Computed values

cubic GaAs, antisite Ga on the As sublattice adjacent to antisite Ga on the As sublattice, charge state -1, total spin 1/2, approximate point group C1 by DD-PBE0 on HSE06 geometries (remark: sensitive to the k-mesh) -> net spin on all the As atoms 0.46 electrons, net spin on all the Ga atoms 0.54 electrons